First-principles data

Compound, Symmetry, System, Theory, Remark, Result
beta-gallia, #12, "complex of O-site F and O-site N (F_{O}–N_{O}), in its lowest form at each charge", DD-r²SCAN, not checked against measurements, "relaxation volume (charge state +1, electron reservoir at the VBM) 3.5 Å3; relaxation volume for q = +1, EF at the CBM 10.7 Å3"
β-trisilicon tetranitride, #176, "vacancy on the Si sublattice (V_{Si}), in its lowest form at each charge", HSE06, not checked against measurements, "relaxation volume (charge state -1, electron reservoir at the VBM) -1.4 Å3; relaxation volume for q = -1, EF at the CBM -3.6 Å3"
zincblende GeSi, -, "Si-site Se (Se_{Si}), an ordered alloy, in its lowest form at each charge", DD-r²SCAN, not checked against measurements, "relaxation volume ΔV_rel of the 0 charge state 9.3 Å3; strain derivative of the formation energy in charge state 0 under tensile biaxial strain in the (001) plane -65 meV/%; strain derivative of the defect formation energy under uniaxial tension along [110], charge state 0 -31 meV/%"
purple gold, #225, vacancy on the Al sublattice (V_{Al}), r²SCAN, -, point-defect relaxation volume from a 96-site supercell calculation -2.6 Å3
carborundum, #216, "Ge_Si at the (111) intrinsic stacking fault, charge 0", r²SCAN (VASP), -, relaxation volume Ω_rel in the bulk-like region distant from the fault 3.0 Å3
HfO2, Pca21, "interstitial H next to interstitial H, in its lowest form at each charge", DD-r²SCAN, not checked against measurements, "relaxation volume ΔV_rel of the 0 charge state 5.3 Å3; strain derivative of the formation energy in charge state 0 under tensile biaxial strain in the (001) plane -126 meV/%; strain derivative of the defect formation energy under uniaxial tension along [100], charge state 0 -32 meV/%"
germanium-I, -, "substitutional Ta (Ta_{Ge}), in its lowest form at each charge", r²SCAN, -, "relaxation volume (charge state -1, electron reservoir at the VBM) 9.7 Å3; relaxation volume for q = -1, EF at the CBM 2.3 Å3; ∂E^f/∂ε_biax, (001) plane, tensile ε > 0, q = -1, EF = VBM -57 meV/%; strain derivative of the defect formation energy under uniaxial tension along [110], charge state -1, Fermi level at the VBM -28 meV/%"
θ-aluminium oxide, #12, "Al-site Hf (Hf_{Al}), in its lowest form at each charge", r²SCAN, not checked against measurements, relaxation volume ΔV_rel of the 0 charge state 11.8 Å3
diamond cubic elemental silicon, #227, "complex of an interstitial O atom and an interstitial O atom (O_{i}–O_{i}), in its lowest form at each charge", DD-r²SCAN, -, "relaxation volume ΔV_rel of the 0 charge state 19.8 Å3; strain derivative of the formation energy in charge state 0 under tensile biaxial strain in the (001) plane -154 meV/%; rate of change of the formation energy with uniaxial-stress tensile strain along [110], q = 0, lowest value over orientations -153 meV/%; dE_f/dε for uniaxial stress ∥ [110] (ε > 0 in tension, q = 0, max. over orientations) 9 meV/%"
rutile germanium oxide, -, "complex of Ge-site As and O-site F (As_{Ge}–F_{O}), in its lowest form at each charge", HSE06, not checked against measurements, "relaxation volume ΔV_rel of the 0 charge state 10.9 Å3; strain derivative of the formation energy in charge state 0 under tensile biaxial strain in the (001) plane -184 meV/%; strain derivative of the defect formation energy under uniaxial tension along [100], charge state 0 -51 meV/%"
niobium trialuminide, #139, "off-center Cl on the Nb site, D022 structure", r²SCAN, -, point-defect relaxation volume from a 256-site supercell calculation 9.8 Å3; minimum interatomic distance between the defect atom and Al 2.43 Å; off-center displacement of the Cl defect atom 1.01 Å; Bader charge on the Cl point-defect atom -1.31 e
CuAu-I ordered As2GaIn, #115, "In-site Sn (Sn_{In}), an ordered alloy, in its lowest form at each charge", r²SCAN, not checked against measurements, "relaxation volume (charge state +1, electron reservoir at the VBM) 3.0 Å3; relaxation volume for q = +1, EF at the CBM 18.3 Å3; ∂E^f/∂ε_biax, (001) plane, tensile ε > 0, q = +1, EF = VBM -54 meV/%; uniaxial-stress strain coefficient of the formation energy along [100], indexed in the tetragonal cell, tensile strain positive, q = +1, Fermi energy at the valence-band edge -26 meV/%"
CsCl-type ruthenium monoaluminide, -, Ru-site Ni (Ni_{Ru}), PBEsol, not checked against measurements, "relaxation volume -2.6 Å3; strain derivative of the formation energy under tensile biaxial strain in the (001) plane 37 meV/%; strain coefficient of the formation energy for uniaxial stress along [100], tension positive 13 meV/%"
theta-tantalum mononitride, -, Ta-site Mn (Mn_{Ta}), r²SCAN, not checked against measurements, "relaxation volume -2.0 Å3; local moment of the impurity atom 3.2 μ_B; change in total magnetic moment due to the defect 2.2 μ_B; strain derivative of the formation energy under tensile biaxial strain in the (001) plane 20 meV/%; strain coefficient of the formation energy for uniaxial stress along [100], tension positive 7 meV/%"
monoclinic zirconium oxide, -, "O-site F (F_{O}), in its lowest form at each charge", HSEsol, not checked against measurements, "relaxation volume (charge state +1, electron reservoir at the VBM) -1.0 Å3; relaxation volume for q = +1, EF at the CBM 0.1 Å3; ∂E^f/∂ε_biax, (001) plane, tensile ε > 0, q = +1, EF = VBM 14 meV/%; strain derivative of the defect formation energy under uniaxial tension along [100], charge state +1, Fermi level at the VBM 36 meV/%"
rocksalt magnesia, -, "vacancy on the O sublattice (V_{O}), in its lowest form at each charge", HSE06, not checked against measurements, "relaxation volume ΔV_rel of the 0 charge state 2.2 Å3; strain derivative of the formation energy in charge state 0 under tensile biaxial strain in the (001) plane -31 meV/%; strain derivative of the defect formation energy under uniaxial tension along [110], charge state 0 -15 meV/%"